DFT results

Calculations on BaSrPtZn(11-20) surface (space group R3m) (6.7 Å film) with r2SCAN meta-GGA yield a near-Fermi-level density of states (DOS, window half-width ≈ 0.2 eV) of 0.642 states/eV per atom.
Calculations on a neutral S vacancy (site 2 of 3) in TiMn2S6 (space group P-3m1) (36-atom cell) with N12 (remark: doubtful: the moment doesn't fit the electron count, so bands are partly filled on this k-mesh) yield a net spin magnetic moment per cell of 23.43 μB and a largest atomic spin magnetic moment of 2.834 μB.
With DFT (PBEsol), we obtain for a neutral Ge-on-Zn antisite (5-fold site) in Sr2PtZn3Ge4 (space group P-4m2) (30-atom cell) a near-Fermi-level density of states (DOS, window half-width ≈ 0.4 eV) of 0.305 states/eV per atom.
Calculations on Cd4SiGe3P4As4 (space group P1) with LAK (remark: doubtful: it includes the strain energy of another functional's geometry) yield an E_mix (ref. CdSiPAs and CdGePAs, both Cc) of 0.937 meV/atom.